Calculated properties

MS1 gives Zr4Si2CN (P-3m1) a ΔH_f of -0.96 eV/atom. r2SCAN+rVV10 predicts that PtSn2HfSe8 (P3m1, trigonal) has a calculated band gap of 0.30 eV. rVV10 predicts that CAl4Cl6O (R3m, rhombohedral) has a lowest Γ-point phonon frequency excluding acoustic modes (imaginary reported as negative) of -87.17 cm⁻¹. PET-OMat-S (machine-learned potential) predicts that Y4SiGeTe2 (Cmmm, orthorhombic) has a ΔH_f of -1.09 eV/atom. GGA-PBEsol gives NiCu2Ir (I4/mmm, tetragonal) (-2.4% isotropic strain within the (100) plane) a calculated band gap of 0.00 eV. vdW-DF-cx gives Ta3Ni (Pm-3n) a bulk modulus K of 222 GPa. HSE gives Sn2PbSr3O9 (P-3m1, trigonal) (under 8 GPa pressure) a calculated band gap of 2.59 eV. LDA gives Bi2CN2O2 (P-3m1, trigonal) an average volume per atom of 15.4 Å³ per atom. PET-OMat-S (machine-learned potential) gives AlIr4Nb2Ti (R-3m, rhombohedral) a C11 of 268.1 GPa, a C12 of 276.7 GPa, a C13 of 146.4 GPa, a C33 of 290.9 GPa and a C44 of -372.3 GPa. PET-MAD-S 1.6 (machine-learned potential) predicts that Sr5Ga5Si (P-6m2) has a C44 of 25.18 GPa, a ν_H of 0.248, a longitudinal sound velocity v_l (polycrystalline) of 3.890 km/s, a transverse sound velocity v_t of the polycrystalline aggregate of 2.253 km/s and a Debye temperature from elastic constants of 249.3 K. r²SCAN gives an ultrathin sheet of ZrHfS2Te2 (uniaxial strain ε_yy = +0.5%, y in-plane and ⊥ shortest lattice vector) a lattice constant a of 3.808 angstrom, a lattice constant b of 6.632 angstrom, an average nearest-neighbor distance of 2.659 angstrom, a height difference Δz between the highest and lowest atoms of 3.748 angstrom, a d_min(S–first shell) of 2.535 angstrom and a distance from sulfur to the furthest atom in its first coordination sphere of 2.586 angstrom. r²SCAN predicts that Zn2BeTe2Se (Cm, monoclinic) has an average volume per atom of 24.7 Å³ per atom. GGA-PBEsol predicts that Hg2PbSSe2 (P3m1, trigonal) has an average volume per atom of 23.6 Å³ per atom. WC predicts that Ca2PtAu (Amm2) (+2.4% uniaxial strain along [100], other dimensions held) has an electronic density of states near the Fermi level (within about 0.2 eV) of 0.355 states/eV per atom and an avg. Fermi velocity v_F of 6.761 10⁵ m/s. MACE-MPA-0 (machine-learned potential) predicts that InPt5Pd2 (I4/mmm) has an average volume per atom of 16.0 Å³ per atom. GGA-PBEsol predicts that Cu4SrSb4 (I4/m, tetragonal) (remark: without LO-TO splitting) has a top zone-centre optical mode of 231 cm⁻¹.